crystal  system  method  remark  Si 2p core-level shift relative to the mean binding energy inside defect-free Si [eV]  initial-state part of ΔEB(Si 2p) w.r.t. the mean EB of interior sites in the Si with the defect absent [eV]  ΔBE(Si 2p), final-state term, w.r.t. mean line inside defect-free Si [eV]
SiO2-covered Si(001)  Si atom (bonded to 3 Si at 2.34 to 2.39 Å; 0.0 Å from the defect's centre; 0.8 Å into the Si from the interface) at a Si dangling bond (backed by three Si, a centre of the Pb family) (charge -1; 0.8 Å into the Si from the interface) in a stack  PBEsol ΔSCF on HSE06 geometries  atoms' shifts narrowly missed their lab check; one small model of the interface; the frozen core made Si's shifts 12% too large in test molecules  -1.10  -1.15  0.05